First-principles data

Formula  System  Theory  Quadrupole coupling constant (QCC) eQV_zz/h for sulfur-33 [MHz]  net spin within the atom's Voronoi cell [electrons]
germanium  (S(Ge) + Si(Ge)) complex, at the measured lattice, charge +1, spin 1/2, about Cs symmetry, nucleus: S with 1 Si at 2.26 Å and 2 Ge at 2.45 Å, part of the defect, 2.97 Å from the atom with the most spin  r2SCAN on HSE06 geometries  20.1  0.110